Calculated properties

HSE06 run on CaYO4N [Cmm2] finished: average volume per atom = 15 Å^3/atom